CsHoSiS4 (space group P212121); r2SCAN and r2SCAN+rVV10 (remark: signs depend on the cell's orientation); ionic Pockels coefficient r52: 0.54 pm/V; ionic Pockels coefficient r63: 0.16 pm/V; ionic Pockels coefficient r41: 0.08 pm/V
Na2BeB2O5 (space group C2/c), at 600 K; DFT (r2SCAN); frequency at 50% cumulative lattice thermal conductivity: 98 cm-1; frequency at 90% cumulative lattice thermal conductivity: 668 cm-1
trigonal V₂Sc₄O₉ (space group P-3c1); r2SCAN+U; one-dimensional rms displacement of Sc atoms at 0 K: 0.041 Å; one-dimensional rms displacement of V atoms at 0 K: 0.038 Å; one-dimensional rms displacement of O atoms at 0 K: 0.055 Å
quartz-type BPO₄, at T = 300 K; DFT (r2SCAN); κph: 14 W/(m K); κL (isotopically pure): 14 W/(m K); phonon thermal conductivity κph in grains of size 100 nm: 9.4 W/(m K); lattice thermal diffusivity αL: 6.3 mm²/s; ρc_v: 2.28 MJ/(m³ K); heat-capacity-weighted anharmonic phonon linewidth as a percentage of frequency: 1.1
Bi6CoO8(SO4)2 (space group C2); r2SCAN+U and HSE06; maximum e33 over all directions: 1.35 C/m²; effective d33 along the optimum direction: 15.6 pC/N; maximum shear piezoelectric response d_shear: 20.5 pC/N; hydrostatic d coefficient magnitude: 14.7 pC/N; effective g33 along the optimum direction: 72.9 mV m/N; square of the maximum thickness-mode electromechanical coupling factor: 9.7 %
α-SeO₂, at T = 300 K; r2SCAN+rVV10; κL along a: 1.5 W/(m K); lattice thermal conductivity along the b axis: 1.5 W/(m K); lattice thermal conductivity along the c axis: 4.3 W/(m K)
tetragonal ZnPtIrTi (space group I-4m2); DFT (r2SCAN); maximum phonon energy: 39 meV
orthorhombic Pb₃O₄ (space group Pbam); DFT (r2SCAN); formation energy per atom: -1.13 eV atom⁻¹ [experiment: Pb3O4 (tetragonal, P42/mbc): formation enthalpy = -734.7 kJ/mol, or -1.088 eV/atom (298 K)]
K3NbO(HF2)F5 (space group C2/c); DFT (r2SCAN); isotropic average of the electronic dielectric tensor: 2.07
monoclinic Li₆Rb₅B₁₁O₂₂ (space group C2); DFT (r2SCAN) (remark: signs depend on the cell's orientation); second-order non-linear optical coefficient d22: 0.18 pm/V; second-order non-linear optical coefficient d16: -0.13 pm/V; second-order non-linear optical coefficient d23: -0.10 pm/V; second-order non-linear optical coefficient d14: -0.07 pm/V
Ca2RuSbO6 (space group P21/c), at 600 K; DFT (r2SCAN); κL along a in a single 100 nm grain: 2.8 W/(m K); b-axis lattice thermal conductivity of a single 100 nm grain: 2.9 W/(m K); phonon thermal conductivity in the c direction inside one 100 nm grain: 2.6 W/(m K)
V5O12 (space group C2); r2SCAN+U; maximum phonon wavenumber: 1074 cm-1; ⟨ωph⟩: 410 cm-1; Debye temp. (from avg. phonon frequency): 787 K; largest phonon DOS gap: 38 cm-1; phonon zero-point energy EZP: 76.3 meV per atom; specific heat at constant volume at 298 K: 0.680 J/g·K
B27-TiB; DFT (r2SCAN); resistivity ρa at T = 300 K: 25 μΩ·cm; ρb(300 K): 9.7 μΩ·cm; ρc(300 K): 22 μΩ·cm [experiment: resistivity = 40 μΩ cm (rhombic), resistivity = 40 μΩ cm (293 K)]
pyrochlore Ta₂Cd₂O₇, CB electrons; HSE06 with spin–orbit coupling; thermoelectric power (TEP) at 900 K with doping of 1e+18 per cubic centimetre: -504 μV/K; thermoelectric power (TEP) at 900 K with doping of 1e+19 per cubic centimetre: -308 μV/K; thermoelectric power (TEP) at 900 K with doping of 1e+20 per cubic centimetre: -133 μV/K
tetragonal SnGa₄Sb₂Se (space group I-42m); r2SCAN+rVV10; maximum phonon wavenumber: 240 cm-1; highest LO phonon frequency at Γ: 240 cm-1; ⟨ωph⟩: 145 cm-1; Debye temp. (from avg. phonon frequency): 279 K; largest phonon DOS gap: 9 cm-1; phonon zero-point energy EZP: 27.1 meV per atom
orthorhombic CuCsS₄ (space group P2₁2₁2₁), at T = 300 K; r2SCAN+rVV10; median speed of heat-carrying phonons along the highest-κ direction: 1.3 km s⁻¹; median relaxation time τ of the heat carriers in the direction of maximum thermal conductivity: 5.0 ps
low-temperature 2H-MnBaO₃, at T = 300 K; r2SCAN+U; cubic anharmonicity of the forces at classical thermal amplitudes as a percentage of the harmonic term: 15; 4ph percentage of the scattering rate of heat-carrying modes: 13; 100 × κC/(κP + κC): 5
rhombohedral MnMgS₂ (space group R3m); DFT (r2SCAN) (remark: without LO-TO splitting); highest Γ-point phonon frequency: 346 cm-1
monoclinic UB₄O₈ (space group C2/c); r2SCAN+U and HSE06; strongest IR peak position: 910 cm-1; IIR of the strongest band: 2987 km/mol; sum of IR intensities: 14705 km/mol; ωLO,max: 1279 cm-1
tetragonal InO (space group I4/mmm); HSE06 with spin–orbit coupling; intrinsic conductivity normalised by the relaxation time τ at 900 K: 0.00028 ×10¹⁸ per Ω m s
cubic AlLaO₃; DFT (r2SCAN); mean polar LO phonon energy: 68 meV
Li8TaNb7O24 (space group R3); DFT (r2SCAN) (remark: signs depend on the cell's orientation); second-order non-linear optical coefficient d33: 22.3 pm/V; second-order non-linear optical coefficient d31: 6.12 pm/V; second-order non-linear optical coefficient d22: -0.58 pm/V; second-order non-linear optical coefficient d11: -0.11 pm/V
orthorhombic Cu₃Ba₂O₅ (space group Immm); DFT (r2SCAN); root-mean-square displacement of oxygen atoms along a at 298 K: 0.097 Å; square root of the b-axis mean-square displacement of O at 298 K: 0.087 Å; rms displacement of O along c at 298 K: 0.108 Å
CsTe2O6 (space group R-3m); DFT (r2SCAN); average self-force constant of Cs: 26 N/m; average self-force constant of Te: 554 N/m; average self-force constant of O: 186 N/m